{"compound": "chemisorbed oxygen on Tc(0001) with -3% lattice strain", "method": "HSE06 (VASP, free layers: 2, k points: 12, layers: 4)", "O adsorption energy at 1/4 ML [eV]": -3.44, "change in work function at 1/4 ML [eV]": 0.44}
{"compound": "oxygen on a +2% strained cobalt (0001) surface with a layer of nickel just beneath the top atomic layer", "method": "RPA (GPAW, free layers: 2, k points: 12, layers: 4)", "O adsorption energy at 1/4 ML [eV]": -2.61, "O adsorption energy from 1/4 to 1/2 ML [eV]": -1.51}
{"compound": "chemisorbed oxygen on Co(0001) with +3% lattice strain", "method": "HSE06 (VASP, free layers: 2, k points: 12, layers: 4)", "O adsorption energy at 1/4 ML [eV]": -1.92, "change in work function at 1/4 ML [eV]": 0.96}
{"compound": "chemisorbed O on 1 ML Mo/Os(0001)", "method": "the mean of r2SCAN and BEEF-vdW", "O adsorption energy at 1/4 ML [eV]": -4.34, "change in work function at 1/4 ML [eV]": -0.05, "energy of swapping the top two layers under oxygen [eV/atom]": 0.68}
{"compound": "chemisorbed oxygen on Ag(111) with +0.5% lattice strain", "method": "BEEF-vdW (VASP, free layers: 3, k points: 16, layers: 7)", "O adsorption energy at 1/4 ML [eV]": -0.45, "change in work function at 1/4 ML [eV]": 1.22}
{"compound": "chemisorbed oxygen on Re(0001) with +5% lattice strain", "method": "r2SCAN (VASP, free layers: 2, k points: 12, layers: 4)", "O adsorption energy at 1/4 ML [eV]": -4.05, "O adsorption energy from 1/4 to 1/2 ML [eV]": -3.90, "O adsorption energy from 1/2 to 1 ML [eV]": -3.37}
{"compound": "atomic oxygen on the W monolayer supported on Ru(0001) at a strain of +1%", "method": "RPA (VASP, free layers: 2, k points: 12, layers: 4)", "O adsorption energy at 1/4 ML [eV]": -4.30}
{"compound": "oxygen on a +1% strained technetium (0001) surface with a layer of rhenium just beneath the top atomic layer", "method": "r2SCAN (VASP)", "O adsorption energy at 1/4 ML [eV]": -3.79, "upright O vibration at 1/4 ML [cm⁻¹]": 517}
{"compound": "O_ads on Re/Ru(0001) capped with one monolayer of Rh (strain = +3%)", "method": "r2SCAN (our DFT code)", "O adsorption energy at 1/4 ML [eV]": -1.71, "change in work function at 1/4 ML [eV]": 0.57}
{"compound": "O on the Ir(111)-supported Pd monolayer with an interlayer of Ru", "method": "HSE06 (VASP, free layers: 2, layers: 4)", "O adsorption energy at 1/4 ML [eV]": -0.60, "O adsorption energy from 1/4 to 1/2 ML [eV]": 0.06, "change in work function at 1/4 ML [eV]": 1.35}
{"compound": "O_ads on Ir/Pt(111) capped with one monolayer of Ti (strain = +0.6%)", "method": "RPA (GPAW, free layers: 2, layers: 4)", "O adsorption energy at 1/4 ML [eV]": -6.26}
{"compound": "oxygen on a monolayer of Os on Ir(111)", "method": "the mean of r2SCAN and BEEF-vdW", "O adsorption energy at 1/4 ML [eV]": -2.52, "change in work function at 1/4 ML [eV]": -0.01, "energy of swapping the top two layers under oxygen [eV/atom]": 0.047}